Rb2CuAuF8 (Immm) by r2SCAN shifted to the HSE06 gap => long-wavelength refractive index 1.61, ion-clamped dielectric constant 2.61, refractive index at 589 nm 1.65, birefringence in the long-wavelength limit 0.249, Δn at 589 nm 0.282, Vd 21
Sr3Pd2Si4 (C2/m) by DFT (r2SCAN) => plasma energy 3.70 eV, root-mean-square Fermi velocity 6.09 ×10⁵ m/s, interconnect figure of merit ρλ 24.4 ×10⁻¹⁶ Ω m², lowest Drude plasma frequency 0.97 eV, largest principal plasma frequency 5.18 eV, best-axis ρλ 12.8 ×10⁻¹⁶ Ω m²
layered double perovskite Cs4CdSb2Cl12 by r2SCAN+rVV10 => electron mass m* in the basal (ab) plane 0.60 m0, effective electron mass in the c direction 0.49 m0
MnRu2Zn (P4/mmm) by DFT (r2SCAN) => reflectivity at 450 nm 58 %, reflectivity at 550 nm 59 %, reflectivity at 633 nm 63 %, reflectivity at 650 nm 65 %